Calculated properties

compound & space group & functional & heat of formation [eV atom⁻¹] & experiment \\
\hline
F2MgO2Ti & Cmmm & DFT-r2SCAN & -3.50 & - \\
Be5Mg6O24Si6Zn & P1 & DFT-r2SCAN & -2.95 & - \\
Be2ScTaO6 & R-3 & DFT-r2SCAN & -3.16 & - \\
MgO3Sn2 & Pnma & DFT-r2SCAN & -1.84 & - \\
CsS2V & I-42d & DFT-r2SCAN & -1.28 & - \\
Ga4Se4Si & I-4 & DFT-HSE06 & -0.57 & - \\
BiCl6InRb & F-43m & DFT-r2SCAN & -1.37 & - \\
Cr3Mg13S16 & Im-3 & DFT-r2SCAN & -1.52 & - \\
N3ScZr2 & P63mc & DFT-r2SCAN & -2.05 & - \\
AgO4Re & I41/a & r2SCAN+rVV10 & -1.43 & formation enthalpy = -176 kcal/mol, or -1.27 eV/atom (298 K) \\
FeMnNi8 & P4/m & DFT-r2SCAN & -0.09 & - \\
Ac2BiO2 & Cmce & r2SCAN+rVV10 & -2.92 & - \\
MgMo2O4 & Fd-3m & r2SCANh & -2.13 & - \\
Ge6P6PbPt4 & R-3 & DFT-PBEsol & -0.45 & - \\
Ag4CaMg & F-43m & DFT-r2SCAN & -0.20 & - \\
PaTa2B3O12 & C2/c & DFT-r2SCAN & -2.87 & - \\
FNO & P212121 & HSE06+D3 & -0.41 & - \\
In3O4 & Fd-3m & DFT-r2SCAN & -1.65 & - \\
AlCoFe2 & Immm & DFT-r2SCAN & -0.24 & - \\
HfNiSi & P-62m & DFT-r2SCAN & -0.84 & - \\
AsN3Zn2 & Cmc21 & DFT-r2SCAN & -0.10 & - \\
InNaSb2 & Pca21 & r2SCAN+rVV10 & -0.30 & - \\
MgBe5N4 & P2/m & DFT-HSE06 & -1.09 & - \\
orthorhombic GeS & Pnma & r2SCAN+D4 & -0.24 & formation enthalpy = -69 kJ/mol (298 K) \\